formula  symmetry  system  theory  remark  ω_max(Γ) [cm^-1]
Ag2MgSiTe4  #121  -  GGA-PBEsol  without LO-TO splitting  348
CCl3F3Si  #12  -  PET-MAD-S 1.6+D3(BJ) (machine-learned potential)  without LO-TO splitting  1129
Au4Bi4Sr  #87  -  r2SCAN meta-GGA  without LO-TO splitting  143
CuIr  #141  -  SevenNet-0 (machine-learned potential)  without LO-TO splitting  215
CCoGaMo  #187  -  GGA-PBEsol  without LO-TO splitting  651
Bi2BrClO2  -  two-dimensional crystal  r2SCAN meta-GGA  without LO-TO splitting  535
La6LuSe8  Fm-3m  -  GGA-PBEsol  without LO-TO splitting  191
Rh5Ni  Cmmm  -  SevenNet-0 (machine-learned potential)  without LO-TO splitting  216